Calculated properties

## rhombohedral AuVO₂ (space group R3̄m), +2.25% uniaxial deformation along [0001]
DFT-LDA results
DOS near E_F (about ±0.2 eV): 0.475 states/eV per atom
mean magnitude of the group velocity on the Fermi surface: 2.883 10⁵ m/s
near-E_F spin polarization: 56.56 %
maximum local spin moment: 0.856 Bohr magnetons

## CuAu-ordered GaAlN₂ (space group P4̄m2), at a pressure of 12 GPa
PET-OMAD-S (machine-learned potential) results
volume: 10 Å³ per atom

## RuRhNiAl (space group F-43m)
DFT (PBE) results
remark: doubtful
ΔH_f: -0.3 eV/atom

## trigonal B₂Al₄NAs₅ (space group P3m1)
DFT (PBEsol) results
mass per unit volume: 3.906 g/cc
average nearest-neighbor distance: 2.171 Å
lattice parameter a: 3.709 Å
lattice constant c: 18.49 Å
mean bond length between the B site and its 4 nearest neighbours: 2.173 Å

## SnSiC2 (space group P63mc)
SCAN results
m_e*: 0.31 mₑ

## cubic NiSi₂ (nickel disilicide) (space group Fm3̄m)
SevenNet-0 (machine-learned potential) results
lowest optical-branch frequency at the BZ center (negative for an imaginary mode): 210.3 cm⁻¹

## tetragonal InAuSb₂ (space group P4̄m2)
DFT (PBEsol) results
mass per unit volume: 7.326 g/cc
average nearest-neighbor distance: 2.693 Å
lattice parameter a: 4.538 Å
mean bond length between the Au site and its 4 nearest neighbours: 2.646 Å

## monoclinic Bi₂TiMoO₈ (space group C2)
DFT (PBE) results
remark: doubtful
m_e*: 1.52 mₑ